DFT results

monoclinic Ca6Sc2N2BiSb3 (No. 5) by optB88-vdW (remark: doubtful: it includes the strain energy of another functional's geometry) => mixing energy relative to Ca3ScNSb2 and Ca3ScNBi2 in the Immm structure 0.880 meV/atom